Formula & Symmetry & System & Method & Remark & Result \\
\hline
greenockite (cadmium sulphide) & - & Mo_Cd defect & r²SCAN+rVV10 & - & QTAIM charge of the Mo atom with the defect in the +2 charge state 1.53 e; QTAIM charge of the Mo atom with the defect in the +1 charge state 1.39 e \\
NF3 adsorbed on β-Si3N4(0001) with 6.0 OH and 6.0 NH per nm² & - & coverage 0.67 per nm², intact & rev-vdW-DF2//r²SCAN+rVV10 & not checked against measurements; the surface is metastable, as it has a lower form & adsorption energy (negative if bound) -0.18 eV \\
substitutional F at the O site in amorphous InGaZnO4 & - & charge -1, as a fluoride ion, with two electrons trapped near it, with F bonded to Zn at 1.97 Å, In at 2.15 Å & DFT-r2SCAN & a learned potential made the glass; in a larger cell the conduction band may take its electrons & highest harmonic vibrational frequency of the defect atoms (host fixed) 371 cm⁻¹; Bader charge on that F atom -0.79 e \\
wurtzite aluminum nitride & #186 & Ti_Al defect, 1×10²⁰ cm⁻³ of defects in the +1 charge state, neglecting phonon-carrier scattering & HSE06 (partly with r²SCAN force constants) + T-matrix and Boltzmann transport & the same calculation in r2SCAN missed its lab check on dopants that give free carriers; the defect's scattering is probably a little low & ⟨τph-def⁻¹⟩ at 2 THz 0.23 ns⁻¹; ⟨τph-def⁻¹⟩ at 3 THz 1.3 ns⁻¹; ⟨τph-def⁻¹⟩ at 4 THz 5.0 ns⁻¹; ⟨τph-def⁻¹⟩ at 6 THz 66 ns⁻¹; ⟨τph-def⁻¹⟩ at 8 THz 51 ns⁻¹; ⟨τph-def⁻¹⟩ at 12 THz 34 ns⁻¹ \\
cyclo[CH(O)CHCHCHCH]* → cyclo[CCH(O)CHCHCH]* + H* on Rh(211) & - & - & rev-vdW-DF2 & - & breaking C-H bond distance at the TS 1.54 Å; ν‡ (magnitude of the imaginary frequency, fixed slab) 841 cm⁻¹; total net Bader charge of the adsorbed species in the TS geometry -0.73 e; change in forward activation energy on including zero-point energy -0.18 eV \\
a free-standing (100) film of 6 cation layers cut from brookite (Pbca) TiO2 & - & indexed on a 9.2 × 5.4 × 5.1 Å cell, with 4 H2O taken up on each face per 28 Å² cell & PBEsol on r²SCAN+rVV10 geometries & not checked against measurements; some molecules are loosely bound and turn easily; sensitive to the arrangement of H & absolute vacuum-level difference between the two surfaces 0.01 eV \\
reaction 2 Ni(CH2CHCH2)Cp(g) + SiHCl3(g) + 3/5 H2(g) → Ni2Si(s) + 16/5 CpH(g) + 3 HCl(g) & - & - & r²SCAN+rVV10//rev-vdW-DF2 & this method missed its lab check, putting depositions too far uphill & E_elec(products) − E_elec(reactants) 0.57 eV; ΔG at 200 °C with each gas at 1 bar -1.27 eV; ΔG at 300 °C with each gas at 1 bar -1.63 eV; ΔG at 400 °C with each gas at 1 bar -1.97 eV \\
atomic P on the Si-terminated C54-TiSi2(111) surface & - & axes a < b < c, 1.5 P atoms/nm², most stable site & rev-vdW-DF2 & the clean surface is partly reconstructed & largest atomic displacement in the host lattice 0.23 Å; lattice distortion energy of the host 0.21 eV \\